## θ-Al2O3 in C2/m, vacancy of Al next to interstitial H, charge 0, spin 1, on the Al site with 4 O at a mean 1.77 Å, about C1 symmetry, nucleus: O with 2 Al at 1.90 Å, with the most spin
r2SCAN on HSE06 geometries results
remark: in a test radical the isotropic part was over 25% off the all-electron value
isotropic part of the ¹⁷O hyperfine tensor: -50.5 MHz
uniaxial hyperfine constant b of the oxygen-17 nucleus (A∥ = a + 2b): -64.6 MHz

## Si0.5Ge0.5(100)-(2×1), with one Cl on each dimer atom, surface Si atom (bonded to Cl, Si and Ge, and to 2 F of the adsorbate; 1.7 Å below the adsorbate-free surface's top heavy atom) beside reacted XeF2 (split into Xe (with no bond to the surface), F (on Ge and Si) and F (on Si)), coverage 0.82 per nm²
HSE06 ΔSCF on r2SCAN+rVV10 geometries results
remark: its lab check passed, but had no case like this; one random arrangement of the alloy; other products may be lower
EB(Si 2p3/2) (adsorbate-free surface E_vac = 0, calibrated to one experimental line): 107.81 eV
Si 2p3/2 CLS relative to the substrate component: 2.37 eV

## biaxially strained (+3.0%) clean Si(001)-(2×1), neutral N atom on Si's site, 2.51 nm² simulation cell
rev-vdW-DF2//r2SCAN+rVV10 results
remark: r2SCAN+rVV10 missed its lab check; a bare dimer is flat rather than buckled in some state; includes a rearrangement of the surface; its electronic state is in doubt; on this stretched face a flat dimer may be lower
energy of the atom in the third layer between the dimer rows relative to the ninth layer: -0.04 eV

## single Hf adatom supported on a MoSe2 monolayer sheet
rev-vdW-DF2 results
remark: the same calculation in r2SCAN+rVV10 missed its lab check on metal adatoms; the adatom is metastable, as it's lower once it enters or rearranges the surface; functionals disagree on its spin
adatom adsorption energy, E_ads = E(slab+atom) − E(slab) − E(atom): -2.179 eV

## IrAl in Pm-3m, Pt migration by the vacancy mechanism, on Al's site, paired with a vacancy of Al
RPBE on r2SCAN geometries results
remark: not checked against measurements; may not be converged with the cell's size
solute–vacancy binding energy (positive = attractive): -0.27 eV

## scandium trialuminide in Pm-3m, unsupported (111) film with a thickness of 0.71 nm, made, slab of 3 atomic layers, ordered N adlayer (3.5 atoms/nm²) on the top surface, 300 K, transport along [1-21]
PBEsol on rescaled r2SCAN geometries results
remark: not checked against measurements; for the clean film: very sensitive to the Fermi level
ballistic conductance normalized to the clean-film value in the same crystallographic direction: 1.73

## tantalum in P42/mnm, S_i diffusion, highest saddle for diffusion along [001], S coordinated by 6 Ta, host Ta off lattice sites
DFT-r2SCAN results
remark: rough, from a coarse k-mesh
relaxation volume ΔV_rel: 16.8 Å³

## H transfer to the surface (Si3H8* → SiH3SiH2SiH2* + H*) on the Si-terminated (112) slab of tetragonal MoSi2 with a preadsorbed F layer of 14.5 atoms nm⁻², periodic surface cell of 1.24 square nanometres
rev-vdW-DF2 results
remark: this method missed its lab check on clean surfaces' barriers; the surface itself rearranges; the layer rearranges into a lower form than its reference; the layer has a lower arrangement that the search missed; the barrier may be far too high, as the path may not begin at the reactant's lowest pose; counts from the reactant's rearranged layer; the top may be too high, as its layer is in a higher form than the reactant's; may include a further rebuilding of the surface
intrinsic activation energy of the surface step, from the adsorbed reactant: 1.66 eV

## CdF2(111), reaction Cd* + F* + CH3OH(g) → Cd(OCH3)* + HF(g) at a top Cd atom (originally bonded to 7 F), in-plane supercell area: 1.50 nm2
HSE06-D3(BJ)//r2SCAN+rVV10 results
remark: not checked against measurements; a state may be metastable
reaction energy of the ligand's uptake: 0.24 eV

## bond-switching model of amorphous SiO2 at normal density, one Xe atom
r2SCAN on r2SCAN+rVV10 geometries results
remark: not checked against measurements; the glass is a bond-switching model
median permeation barrier over 5 cells (highest point on the lowest-barrier path through the glass, relative to the free gas): 2.88 eV
median percolation barrier for diffusion through 5 glass cells, each measured from its deepest site: 2.75 eV

## tantalum disilicide in P6222, phosphorus interstitial (P_i), p(P2) = 1 bar, compound formation neglected
r2SCAN+rVV10 on rescaled r2SCAN geometries results
remark: not checked against measurements
log₁₀ ceq (dissolved P atoms per host atom, T = 100 °C): -46.2
log₁₀ ceq (dissolved P atoms per host atom, T = 400 °C): -28.0
log₁₀ ceq (dissolved P atoms per host atom, T = 800 °C): -19.5

## glassy Ta2O5, reaction Ta-O + CH3OH → Ta-OCH3 + H-O of one molecule with one Ta-O bond, for cleavage of one 1.97 Å bond chosen for its low transition- and final-state energies, with attack on Ta bound to 6 O and the leaving O bridging 2 Ta at 171°
PBE0-D3(BJ) on r2SCAN+rVV10 geometries results
remark: a learned potential made the glass; the attacked bond doesn't fully break
computed Γ-point band gap of the cell at the transition state: 5.35 eV
computed supercell band gap at Γ in the product state: 5.31 eV

## β-silicon nitride, palladium substitutional on silicon (PdSi), charge 0, spin 1, about C1 symmetry, nucleus: N with 2 Si at 1.69 Å and 1 Pd at 1.95 Å, 1.95 Å from the atom with the most spin
DFT-HSE06 results
remark: the ground state is unsure
¹⁴N HFC principal value Aii (lowest in magnitude): -0.28 MHz
nitrogen-14 hyperfine interaction tensor eigenvalue with the middle absolute value: 1.88 MHz
largest-magnitude principal component of the nitrogen-14 hyperfine interaction: 16.2 MHz
core polarisation term of the ¹⁴N isotropic HFCC: -4.70 MHz

## H2 adsorbate on the Si-terminated (011) surface of PtSi (axis setting b < a < c) precovered with 12.7 Pt atoms per nm², periodic surface cell of 1.58 square nanometres
r2SCAN+rVV10//rev-vdW-DF2 results
remark: the same calculation in rev-vdW-DF2 missed its lab check on clean surfaces; the surface itself rearranges; the layer rearranges into a lower form than its reference; it may split as it lands; the layer is metastable
adsorption energy (negative values indicate binding): -0.32 eV

## clean GaN(10-10), ordered monolayer of the thiol C4H10S (R-SH → RS* + H*, R = butyl, H* on a surface anion), 2.43 molecules/nm², 2 per cell
rev-vdW-DF2 results
remark: this kind of calculation missed its lab check; such tilts were far too large
average tail tilt angle from the surface normal: 85 °

## clean Ge(100)-p(2×2) with buckled dimers, Cl atom (bonded to Ge of the surface) of the adsorbed product of the step AlCl3 → AlCl2* + Cl*, surface coverage 0.78 nm⁻²
r2SCAN on r2SCAN+rVV10 geometries results
remark: the product may have lower forms
ground-state Bader charge of Cl: -0.55 e
Bader charge on Cl in the core-hole state, including the charge of the hole: 0.08 e
adsorbate's uptake of Bader electrons in response to core ionisation (overstates the charge transfer): 0.32